harmonic transition-state theory on rev-vdW-DF2 run on PH3* → PH2* + H* on the Mo/Si-terminated (110) surface of tetragonal MoSi2 (remark: this method missed its lab check on barriers) finished: log10(kf/s⁻¹) at 200 °C = 4.3, log10(kf/s⁻¹) at 300 °C = 5.7, log10(kf/s⁻¹) at 400 °C = 6.6, log₁₀(k_−1/s⁻¹), reverse step, per site with θ = 1 for each reacting adsorbate, T = 300 °C = 6.7, log10 γ at 300 °C, γ = reaction probability per gas-surface collision = 0.0
r2SCAN on r2SCAN+rVV10 geometries run on clean monoclinic HfO2(001) slab, C atom (in C5HF6O2; bonded to O and 2 C, and to O of the surface) of reacted hexafluoroacetylacetone (enol) (split into C5HF6O2 (on Hf and O) and H (on O)), adsorbate coverage of 0.95 per nm² (remark: the surface is metastable, as it has a lower form; other products may be lower) finished: C Bader charge (ground state) = 1.21 e, Bader atomic charge q(C) in the core-hole final state, hole charge counted = 0.08 e, extra electrons in the adsorbate's Bader volumes with the core hole relative to the ground state (overestimate of charge transfer) = 0.71
HSE06 run on silicon dangling bond backed by one germanium, one oxygen and one silicon atom near the interface of HfO2/SiO2 on Si0.5Ge0.5(001) strained to the silicon lattice, 0.7 Å into the Si0.5Ge0.5 from interface 1, the upper (001) face of Si0.5Ge0.5 against SiO2, total charge 0, reaction: among the atoms of Si• + H2S, a step that breaks Ge-Si, Hf-S and S-H and forms Si-H and Si-S (remark: one path at one site in one model; a more direct path may be much lower; not checked against measurements) finished: energy of the transition state with respect to the neutral dangling bond plus free H2S = 1.22 eV
PBEsol (partly with r2SCAN force constants) + T-matrix and Boltzmann transport run on diamond-cubic germanium (No. 227), B interstitial, q = -1, defect density 1×10²⁰ cm⁻³, RTA at 300 K, without phonon-carrier scattering (remark: the same calculation in r2SCAN missed its lab check on dopants that give free carriers; rough, as its electronic state depends on the k-points; the host's gap nearly or wholly closes in this functional; sensitive to a small gap between the defect's levels) finished: upper cutoff frequency for 50% of the cumulative phonon thermal conductivity = 0.81 THz, mean free path below which phonons carry 50% of the heat = 970 nm
RPBE on rescaled rev-vdW-DF2 geometries run on substitutional Al on the Ta site 0.9 Å below the N-terminated ε-TaN(10-11) surface (remark: the same calculation in rev-vdW-DF2 missed its lab check on pure metals) finished: Al_Ta defect formation energy with chemical potentials from solid Al and solid Ta = 0.85 eV, segregation energy E_seg with respect to the same type of site at a depth of 3.3 Å (negative if this site is favoured) = -0.76 eV
optB88-vdW//rev-vdW-DF2 run on the reaction Ru(C6H6)(chd)* + O* → Ru(cyclo[CCHCHCHCHCH])(chd)* + OH* on Ru(0001) precovered with 7.5 O per nm², 1.59 nm² cell, chd: 1,3-cyclohexadiene (remark: the same calculation in rev-vdW-DF2 missed its lab check on clean surfaces' barriers; a lower path, on which other bonds change too, may exist; the clean surface's cell may differ in width) finished: transition-state destabilisation relative to the clean surface, both energies referenced to the gas (positive = less stable) = 0.90 eV
r2SCAN on HSE06 geometries run on w-aluminum nitride, Mg-B pair (Mg_Al–B_Al), charge +1, spin 1, about Cs symmetry, nucleus: B with 3 N at 1.48 to 1.53 Å, part of the defect, 2.76 Å from the atom with the most spin finished: e²qQ/h for ¹¹B = 3.61 MHz, spin-up minus spin-down electron count in the atom's Voronoi cell = -0.002 electrons
PBEsol run on (Be, Ti) co-doped layered hexagonal AlN with 8.33% Be and 8.33% Ti on the cation sites, layers held flat, fully relaxed Al40Be4Ti4N48 supercell, one special quasi-random structure (remark: not checked against measurements) finished: total energy difference with respect to the wurtzite phase = 127.6 meV per formula unit
r2SCAN+rVV10 run on B2H6 adsorbed on bare hexagonal La2O3(0001), coverage 0.83 per nm², intact (remark: at best metastable, as a reacted form is lower in r2SCAN+rVV10) finished: Bader charge on the adsorbate (net, positive for electron loss) = -0.03 e, VL shift upon adsorption = -0.06 eV
LAK on r2SCAN geometries run on amorphous Ga-Zn-O with Ga:Zn = 1:1, O atom (bonded to 1 Ga and 2 Zn; 2.68 Å from the defect) at interstitial H (charge -1; as H on metal; nearest metals Zn at 1.7 Å, Zn at 1.8 Å, Ga at 3.0 Å, Ga at 3.1 Å and Ga at 3.1 Å) (remark: such values missed their lab check; a learned potential made the glass; usually not the lowest form at this charge) finished: electric quadrupole coupling constant C_Q of the O-17 nucleus = 5.15 MHz
r2SCAN run on an N vacancy near the interface of SiO2 on GaN(1-100), 0.5 Å into the GaN from interface 1 (remark: one site in one model; the defect moves or rebonds away from this site; includes a wider rearrangement of the stack; the same calculation in HSE06 missed its lab check) finished: E(+3/+1) − EV, with EV of GaN = 1.10 eV
RPBE on r2SCAN geometries run on niobium disilicide (No. 180), Ni solute, Δμi ≤ 0 and vacancy E_f ≥ 0 as the only bounds on the rich limits, no limits from other compounds (remark: the same calculation in r2SCAN missed its lab check; this route is in doubt) finished: equilibrium activation energy Q for diffusion via Nb vacancies in the Nb-rich limit, measured from its lowest-energy site = 9.98 eV, Si-rich equilibrium activation enthalpy of diffusion via V_Nb, with its most stable site as the zero of energy = 6.19 eV
PBEsol run on tantalum (No. 229), Ni_Ta at the 1/2⟨111⟩ screw dislocation, b = 1/2⟨111⟩, ξ ∥ ⟨111⟩, defect repeated periodically every 8.5 Å along the line finished: nearest-neighbor distance of Ni in the bulk = 2.79 angstrom, net charge on the nickel atom from Löwdin population analysis, in the bulk = 0.50 e
r2SCAN+rVV10 on rescaled r2SCAN geometries run on rhodium silicide (No. 62), S interstitial, in 1 bar H2S + 1 bar H2, provided no compound precipitates (remark: not checked against measurements) finished: log₁₀ ceq (dissolved S atoms per host atom, T = 100 °C) = -53.7, log₁₀ ceq (dissolved S atoms per host atom, T = 400 °C) = -31.3, log₁₀ ceq (dissolved S atoms per host atom, T = 800 °C) = -20.7
r2SCAN+rVV10 run on Ba-doped polar orthorhombic Hf0.5Zr0.5O2 (Pca2₁) with Ba on 6.25% of cation sites and charge-compensating vacancies on 3.12% of O sites, (111) film, in-plane biaxial strain -2%, a single quasi-random Hf15Zr15Ba2O62 configuration, best (lowest) unconstrained path found for reversing P in 32 f.u. (remark: not checked against measurements; the path passes a structure below both polar states) finished: activation barrier for ferroelectric switching = 14.9 meV per formula unit
RPBE run on in-plane Mg diffusion in the Σ5 (210)/[001] symmetric tilt GB of BCC Mo (remark: the same calculation in r2SCAN missed its lab check) finished: segregation energy, E_seg, with respect to the most stable bulk site in Mo (negative for attraction) = -0.59 eV
LDA run on rutile TiO2/GeO2 (101) superlattice, sublayers of 1 and 3 cation planes, respectively, stress-free P21/c structure (remark: not checked against measurements) finished: calculated bandgap = 1.8 eV
rev-vdW-DF2 with spin-orbit coupling run on a 4-layer stack of GaS in AbbA BccB AbbA BaaB stacking, sites lettered from the bottom, anions in capitals (remark: not checked against measurements) finished: valence band edge vs. the vacuum level above the top surface (at 0.10 of the way along Γ→K) = -5.915 eV, layer 1 contribution to the VBM (layers counted from the bottom) = 14 %, layer 2 contribution to the VBM (layers counted from the bottom) = 38 %, layer 3 contribution to the VBM (layers counted from the bottom) = 35 %, layer 4 contribution to the VBM (layers counted from the bottom) = 12 %, zone-center conduction-band minimum (CBM) measured from the upper-surface vacuum level = -4.166 eV
RPBE//r2SCAN+rVV10 run on YF3(010) with one added YF3 unit, reaction Y* + 3 F* + Hhfac(g) → YF2(hfac)(g) + HF(g) at the added Y atom (originally bonded to 6 F), 1.66 nm² cell (remark: r2SCAN+rVV10 missed its lab check on which materials etch) finished: ΔE_rxn per atom removed (overall reaction) = 1.32 eV
r2SCAN run on O interstitial in amorphous In-Ga-Zn-O (In:Ga:Zn = 1:1:2), site hosting a peroxide anion at net defect charge 0, cation–O distances 1.93 Å (Ga) and 2.04 Å (Zn) for one atom, 1.89 Å (Ga) and 1.97 Å (Zn) for the other (remark: a learned potential made the glass; not checked against measurements, and a related check on crystals missed; the RPA puts such levels lower in energy; one site in one model; includes a lasting rearrangement of the glass) finished: transition level ε(−2/0) measured down from the CBM = 1.16 eV
HSE06 run on zinc-blende Si0.5Ge0.5 (No. 216), Si-site Ag, an ordered alloy, charge +1, spin 1, about Cs symmetry, nucleus: Si with 4 Ge at 2.37 to 2.40 Å, 4.72 Å from the atom with the most spin, mean of 2 alike (remark: the isotropic part lacks core polarization) finished: smallest-magnitude principal value of the ²⁹Si hyperfine tensor = 0.09 MHz, intermediate-magnitude principal value of the ²⁹Si hyperfine tensor = 0.83 MHz, ²⁹Si A-tensor eigenvalue of greatest magnitude = -5.87 MHz
RPBE + transition-state theory with a kT/h prefactor run on V_O near the interface of amorphous HfO2 deposited on monolayer WS2, 6.1 Å into the amorphous HfO2 from interface 1, total charge 0, reaction: the O vacancy + H2 → 2 H on its cations (remark: one path at one site in one model; the H2 is bound to the site; not checked against measurements) finished: log10(k_rev/s⁻¹) with zero-point energy correction at 125 °C = -5.0, log10(k_rev/s⁻¹) with zero-point energy correction at 400 °C = 2.5
HISS run on O vacancy with 2 neighboring O replaced by 2 N, near the a-Al2O3/a-InGa3Zn2O8 interface, at a depth of 0.3 Å in amorphous InGa3Zn2O8 from interface 1 (remark: one site in one model; involves a charge at which two N have bonded as N2 or its anion; includes a wider rearrangement of the stack; the same calculation in HSE06 missed its lab check) finished: +5/+3 trap level above the valence band edge of amorphous InGa3Zn2O8 = 2.53 eV
ωB97M-V/C-PCM//B3LYP-D4 run on water-induced Ge–O bond scission in aqueous Ge(OH)3-OGe(OH)3 (a molecular model of GeO2), etchant at 1 mol/L, no additional explicit waters, direct adduct-free path (remark: this method missed its lab check) finished: effective activation Gibbs energy at 25 °C (maximum rise above the lowest preceding minimum, reactants included) = 102.4 kJ/mol, decadic logarithm of the Eyring–Polanyi rate per bond in s⁻¹ at 25 °C in neat water = -5.1